When the reaction Si-N + NH3 → Si-NH2 + H-N of one molecule with one Si-N bond in hydrogenated amorphous silicon carbonitride (SiCN:H) with 39% H (modelled as Si36N22C28H54) (at one 1.79 Å bond picked for a low product, with the attacked Si bonded to 4 N, and the leaving N to 3 Si at angles of 112° and 127° to the bond) is calculated with transition-state theory on r²SCAN+rVV10 (remark: not checked against measurements; the glass is a bond-switching model; no tunnelling or back reaction), the log10 prefactor (s⁻¹, incl. ZPE term, 25 °C) is 11.2, the decadic logarithm of the rate coefficient in s⁻¹ for a molecule in the site neighbouring the bond at 400 °C is -15.6, the decadic logarithm of the rate in s⁻¹, normalised per bond, with the dissolved molecules in equilibrium with 1 bar of gas at 400 °C is -18.3, the log10 prefactor (s⁻¹, incl. ZPE term, 400 °C) is 10.4, the decadic logarithm of the rate coefficient in s⁻¹ for a molecule in the site neighbouring the bond at 900 °C is -4.7 and the decadic logarithm of the rate in s⁻¹, normalised per bond, with the dissolved molecules in equilibrium with 1 bar of gas at 900 °C is -8.4.

We ran transition-state theory on r²SCAN+rVV10 on the reaction Si-CH3 + H2 → Si-H + CH4 of one molecule with one Si-CH3 bond in Si27C18O45H54 supercell representing low-k OSG (SiCOH) with 2 terminal methyls per 3 Si (one bond chosen as representative, 1.84 Å long, coordination 3 O + 1 C at the attacked Si and 3 H + 1 Si at the leaving C, angles to the bond at that C 110°, 110°, 111°) (remark: not checked against measurements; the glass is a bond-switching model; other bonds change too; no tunnelling or back reaction) and found that its log10 prefactor (s⁻¹, incl. ZPE term, 25 °C) is 8.6, its decadic logarithm of the rate coefficient in s⁻¹ for a molecule in the site neighbouring the bond at 400 °C is -14.3, its decadic logarithm of the rate in s⁻¹, normalised per bond, with the dissolved molecules in equilibrium with 1 bar of gas at 400 °C is -16.1, its log10 prefactor (s⁻¹, incl. ZPE term, 400 °C) is 8.6, its decadic logarithm of the rate coefficient in s⁻¹ for a molecule in the site neighbouring the bond at 900 °C is -4.7 and its decadic logarithm of the rate in s⁻¹, normalised per bond, with the dissolved molecules in equilibrium with 1 bar of gas at 900 °C is -6.4.